DFT results

Task: estimate the HSE06 result for an oxygen divacancy in θ-Al2O3 [C2/m] (minimum-energy configuration at every charge state) (remark: its two charges lie on unlike sites or axes; not checked against measurements).
Answer: thermodynamic transition level ε(+2/0) relative to the valence band maximum at a hydrostatic volumetric strain of -1.5% 3.369 eV, thermodynamic transition level ε(+2/0) relative to the valence band maximum at a hydrostatic volumetric strain of +1.5% 3.474 eV, (+2/0) charge transition level above the VBM at -2% biaxial strain in the (001) plane 3.363 eV, (+2/0) charge transition level above the VBM at +2% biaxial strain in the (001) plane 3.518 eV, ε(+2/0) − E_VBM under [100] uniaxial stress at -1% strain 3.431 eV and ε(+2/0) − E_VBM under [100] uniaxial stress at +1% strain 3.414 eV

Q: What does HSE06 give for palladium at the gallium position in β-Ga2O3 [C2/m] (minimum-energy configuration at every charge state) (remark: the supercell may bias an open shell's anisotropy; not checked against measurements)?
A: The thermodynamic transition level ε(0/-1) relative to the valence band maximum at a hydrostatic volumetric strain of -1.5% is 3.214 eV, the thermodynamic transition level ε(0/-1) relative to the valence band maximum at a hydrostatic volumetric strain of +1.5% is 3.054 eV, the (0/-1) charge transition level above the VBM at -2% biaxial strain in the (001) plane is 3.287 eV, the (0/-1) charge transition level above the VBM at +2% biaxial strain in the (001) plane is 2.859 eV, the ε(0/-1) − E_VBM under [100] uniaxial stress at -1% strain is 3.175 eV and the ε(0/-1) − E_VBM under [100] uniaxial stress at +1% strain is 3.091 eV.